With r2SCAN meta-GGA, we obtain for cubic zinc telluride (under uniaxial strain of -0.8% in the [111] direction) an energy relative to the unstrained structure of 0.473 meV/atom and a uniaxial stress σ (positive in tension) of -0.662 GPa. Calculations on orthorhombic Ag₂FeSnS₄ (space group Fmm2, orthorhombic) with PET-OMat-S (machine-learned potential) yield an E_f of -0.25 eV/atom. Experimentally, Ag2FeSnS4 (phase not stated) has a formation enthalpy of -322.1 kJ/mol (298 K, EMF). With r2SCAN+D3(BJ), we obtain for orthorhombic Li₃Ag (space group Cmmm, orthorhombic) an average DOS within approximately ±0.2 eV of the Fermi level of 0.365 states/eV per atom and an average Fermi velocity of 7.858 10⁵ m/s. Calculations on orthorhombic Cd₃Se₂Te (space group Imm2, orthorhombic) with HLE16 yield a mean high-frequency relative permittivity of 5.490 and an orientationally averaged refractive index in the long-wavelength limit of 2.343. Calculations on CaBi2SO3 (space group Cm) with DFT (PBEsol) yield a harmonic mean of the directional hole effective masses of 1.022 m0, a Voigt–Reuss–Hill shear modulus of 16.00 GPa, a Hill Young's modulus EH of 40.47 GPa, a highest Γ-point phonon frequency of the simulation cell of 484.9 cm⁻¹, a Poisson's ratio (Voigt–Reuss–Hill average) of 0.264 and a longitudinal acoustic velocity (polycrystalline average) of 2.835 km/s. Calculations on B8 magnesium telluride with RS-DDH yield a calculated Eg of 1.56 eV. Measurements on MgTe (phase not stated) find a band gap of 3.49 eV. With HSE06 hybrid DFT, we obtain for tetragonal CaRuCuSi₂ (space group I-4m2, tetragonal) an E_f of -0.52 eV/atom. With DFT-LDA, we obtain for orthorhombic Ta₂Ti₂Ir₃Rh (space group Fmmm, orthorhombic) an average DOS within approximately ±0.2 eV of the Fermi level of 0.971 states/eV per atom.